DFT results

With the study of a defect (r2SCAN, against HSE06's band edges), we obtain for N on O's site in Ba2BiTaO6 (space group R-3) a defect formation energy E_f (EF at midgap, most favorable chemical potentials) of 2.40 eV.
With the study of a defect (r2SCAN+rVV10, against HSE06's band edges), we obtain for a H interstitial in AlBe3Hg3CuTe8 (space group P-4) a defect formation energy E_f (EF at midgap, most favorable chemical potentials) of 1.97 eV.
Calculations on a Na interstitial in Al4GaN5 (space group I-4) with the study of a defect (r2SCAN, against HSE06's band edges, with one trapped carrier's self-interaction removed) yield a defect formation energy E_f (EF at midgap, most favorable chemical potentials) of 5.04 eV and a sodium interstitial defect formation energy relative to the pure element, with the Fermi level at midgap of 4.90 eV.
With the study of a defect (r2SCAN+rVV10, against HSE06's band edges, with one trapped carrier's self-interaction removed), we obtain for a N dopant on an O site in CaSb2O4 (space group C2/m) a defect formation energy E_f (EF at midgap, most favorable chemical potentials) of 2.20 eV.
Calculations on a H interstitial in TaAu2AgTe4 (space group P-42m) with the study of a defect (r2SCAN+rVV10, against HSE06's band edges) yield a defect formation energy E_f (EF at midgap, most favorable chemical potentials) of 1.24 eV.
With the study of a defect (r2SCAN, against HSE06's band edges, with one trapped carrier's self-interaction removed), we obtain for a Be dopant on an Al site in AlInS3 (space group P61) a defect formation energy E_f (EF at midgap, most favorable chemical potentials) of 0.61 eV.
Calculations on As on Se's site in La10O10TeSe4 (space group P-3m1) with the study of a defect (r2SCAN, against HSE06's band edges) yield a defect formation energy E_f (EF at midgap, most favorable chemical potentials) of -0.18 eV.
Calculations on a N dopant on an O site in C6O11S (space group P21) with the study of a defect (r2SCAN+rVV10, against HSE06's band edges) yield a defect formation energy E_f (EF at midgap, most favorable chemical potentials) of 3.04 eV.